Crystal & Space group & Method & Result \\
\hline
Cs4La3PuO8 & R-3m & r²SCAN & magnitude of the spin contribution to the plutonium magnetic moment in the presence of SOC 4.20 μB; net spin magnetisation including spin-orbit coupling 4.83 μB per formula unit \\
NbMnIr$_{6}$ & P$\bar{6}$m2 & r²SCAN & magnitude of the spin contribution to the manganese magnetic moment in the presence of SOC 3.50 μB \\
KAmSiS$_{4}$ & P2$_{1}$ & r2SCAN+rVV10 & magnitude of the spin contribution to the americium magnetic moment in the presence of SOC 5.68 μB; net spin magnetisation including spin-orbit coupling 5.85 μB per formula unit \\
Tl$_{3}$Cu$_{2}$NiBr$_{9}$ & P$\bar{3}$m1 & r2SCAN+U+rVV10 & magnitude of the spin contribution to the copper magnetic moment in the presence of SOC 0.29 μB; magnitude of the spin contribution to the nickel magnetic moment in the presence of SOC 1.47 μB; net spin magnetisation including spin-orbit coupling 0.28 μB per formula unit \\
K2CuPt2O6 & C2/m & r²SCAN & magnitude of the spin contribution to the copper magnetic moment in the presence of SOC 0.67 μB \\
K3Ba2OsO6 & C2/m & r²SCAN & magnitude of the spin contribution to the osmium magnetic moment in the presence of SOC 1.39 μB \\
CrIr$_{2}$Zn$_{2}$ & I4/mmm & r²SCAN & magnitude of the spin contribution to the chromium magnetic moment in the presence of SOC 2.41 μB \\
MgMnAu4 & P4/mmm & r²SCAN & magnitude of the spin contribution to the manganese magnetic moment in the presence of SOC 4.19 μB \\
PuAlSiH & P-6m2 & r²SCAN & magnitude of the spin contribution to the plutonium magnetic moment in the presence of SOC 4.38 μB \\
Ba$_{2}$PuO$_{5}$(OH) & P1 & r2SCAN+U & magnitude of the spin contribution to the plutonium magnetic moment in the presence of SOC 1.05 μB \\
Tl$_{3}$NpSb$_{3}$S$_{8}$ & R$\bar{3}$m & r2SCAN+rVV10 & magnitude of the spin contribution to the neptunium magnetic moment in the presence of SOC 2.80 μB \\
CrIr$_{3}$ & P6$_{3}$/mmc & r²SCAN & magnitude of the spin contribution to the chromium magnetic moment in the presence of SOC 1.96 μB; magnitude of the spin contribution to the iridium magnetic moment in the presence of SOC 0.32 μB; net spin magnetisation including spin-orbit coupling 0.98 μB per formula unit \\
Ag$_{2}$CoV$_{2}$Te$_{6}$ & C2/m & r2SCAN+rVV10 & magnitude of the spin contribution to the cobalt magnetic moment in the presence of SOC 0.45 μB; magnitude of the spin contribution to the vanadium magnetic moment in the presence of SOC 1.97 μB; net spin magnetisation including spin-orbit coupling 3.88 μB per formula unit \\
Ba$_{2}$AlCrTe$_{5}$ & Cmc2$_{1}$ & r2SCAN+rVV10 & magnitude of the spin contribution to the chromium magnetic moment in the presence of SOC 3.29 μB \\
Ba$_{12}$MgAu$_{5}$ & Immm & r²SCAN & magnitude of the spin contribution to the magnesium magnetic moment in the presence of SOC 0.23 μB; net spin magnetisation including spin-orbit coupling 1.49 μB per formula unit \\
RbAu2F8 & P-1 & r²SCAN & magnitude of the spin contribution to the gold magnetic moment in the presence of SOC 0.16 μB; net spin magnetisation including spin-orbit coupling 0.84 μB per formula unit \\
SrIrO$_{4}$ & Cmc2$_{1}$ & r²SCAN & magnitude of the spin contribution to the iridium magnetic moment in the presence of SOC 0.85 μB \\
Zr$_{2}$CoPt & Amm2 & r²SCAN & magnitude of the spin contribution to the cobalt magnetic moment in the presence of SOC 1.06 μB \\
LaEu2PdPt2Pb3 & Amm2 & r²SCAN & magnitude of the spin contribution to the europium magnetic moment in the presence of SOC 6.73 μB \\
NaUF$_{5}$ & P2$_{1}$/c & r2SCAN+U & magnitude of the spin contribution to the uranium magnetic moment in the presence of SOC 1.52 μB; net spin magnetisation including spin-orbit coupling 1.88 μB per formula unit \\
K2NpBr2Cl4 & C2/m & r2SCAN+rVV10 & magnitude of the spin contribution to the neptunium magnetic moment in the presence of SOC 2.72 μB; net spin magnetisation including spin-orbit coupling 2.88 μB per formula unit \\
KMnNpTe$_{3}$ & P2$_{1}$/m & r2SCAN+rVV10 & magnitude of the spin contribution to the manganese magnetic moment in the presence of SOC 4.22 μB; magnitude of the spin contribution to the neptunium magnetic moment in the presence of SOC 3.65 μB \\
AmMoO$_{5}$ & P2$_{1}$/c & r²SCAN & magnitude of the spin contribution to the americium magnetic moment in the presence of SOC 4.37 μB; net spin magnetisation including spin-orbit coupling 4.84 μB per formula unit \\
Ba2TaNbO6 & Fm-3m & r²SCAN & magnitude of the spin contribution to the niobium magnetic moment in the presence of SOC 0.27 μB \\